r2SCAN predicts that Rh3Hf2Y (P4/mmm) has a near-Fermi-level density of states (DOS, window half-width ≈ 0.4 eV) of 0.663 states/eV per atom.
r2SCAN predicts that a Zr atom occupying a Ta lattice site (Zr_{Ta}) in L12 Rh3Ta (sublattice concentration 1/8) has a near-Fermi-level density of states (DOS, window half-width ≈ 0.4 eV) of 0.598 states/eV per atom.
r2SCAN gives an Ir atom occupying a Co lattice site (Ir_{Co}) (next to 4 Sc and 4 Zr) in Co3ZrSc2 (P-3m1) (sublattice concentration 1/18) a near-Fermi-level density of states (DOS, window half-width ≈ 0.4 eV) of 0.394 states/eV per atom, an electron spin polarization in an energy window around E_F of 35.30 %, a net spin magnetisation per cell of 8.287 μ_B and a maximum atom-resolved spin moment of 1.229 μ_B.
BLYP gives Ru substituting for Ir in Ba2IrGaN (P4/mmm) (1 in 6) a near-Fermi-level density of states (DOS, window half-width ≈ 0.4 eV) of 0.603 states/eV per atom.
HSE06 predicts that an Ag atom occupying a Cu lattice site (Ag_{Cu}) (next to 3 Co and 9 Cu) in Cu3Ni4Co (P3m1) (16.7% Ag doping) has a near-Fermi-level density of states (DOS, window half-width ≈ 0.4 eV) of 0.279 states/eV per atom, an electron spin polarization in an energy window around E_F of -16.89 % and a maximum atom-resolved spin moment of 2.076 μ_B.
TM predicts that a Si atom occupying a Ge lattice site (Si_{Ge}) (site 1 of 2) in Co6USc3Ge2 (P3m1) (16.7% Si doping) has a near-Fermi-level density of states (DOS, window half-width ≈ 0.4 eV) of 1.056 states/eV per atom.
HSE06 gives AuNi4Ti (F-43m) a near-Fermi-level density of states (DOS, window half-width ≈ 0.4 eV) of 0.454 states/eV per atom.
PBEsol gives an Ir atom occupying a Co lattice site (Ir_{Co}) (site 1 of 3) in Al6Co5Ru (C2/m) (sublattice concentration 1/15) a near-Fermi-level density of states (DOS, window half-width ≈ 0.4 eV) of 0.349 states/eV per atom.